Calculated properties

PBEsol predicts that beta-tin (+3% strain along [110], no Poisson relaxation) has a DOS within ~0.2 eV of E_F of 0.491 states/eV per atom, a mean Fermi speed of 12.64 10⁵ m/s, a direction-averaged Drude plasma frequency of 9.000 eV, an orientationally averaged ρλ figure of merit of 8.428 10⁻¹⁶ Ω m², an energy difference ΔE with respect to the unstrained lattice of 5.637 meV/atom and a stress along the uniaxial loading direction (positive for tension) of 2.189 GPa.
PBEsol gives YNi3Au2 in P6/mmm a bulk modulus B_0 of 159 GPa.
r²SCAN gives dolomite-type SrMgC2O6 a wavenumber of the lowest-lying optical phonon at the Brillouin zone centre (negative if imaginary) of 89.28 1/cm, an average high-frequency dielectric constant of 2.614, a directionally averaged long-wavelength refractive index of 1.617 and a n_e − n_o of -0.166.
PBEsol predicts that cesium lead fluoride (Cs2PbF6) in P-3m1 (under 3 GPa pressure) has a volume per atom of 17.9 Å³ per atom.